Calculated properties

compound & space group & case & theory & average DOS within approximately ±0.4 eV of the Fermi level [states/eV per atom] \\
\hline
tetragonal CaCu2P2 & I4/mmm & As on the P site (As(P)), 1 in 18 & r2SCAN+SOC & 0.247 \\